Simulation summary

At the TASK level, the (100) surface of Rb2BaSn2Se4 (C2/m) (8.1 Å film) shows an E_vac − E_CBM of 2.4 eV. According to HSE, a sheet of InSbGeTe4 (R3m) (1 layer) (remark: doubtful) has an E_vac − E_CBM of 4.8 eV. According to HISS, the monoclinic In4AlP2Sb3(010) surface (No. 8) (8.7 Å film) has an E_vac − E_CBM of 3.7 eV. According to r²SCAN, the (100) surface of ZnInNO (Pca21) (11.7 Å film) has an E_vac − E_CBM of 4.8 eV.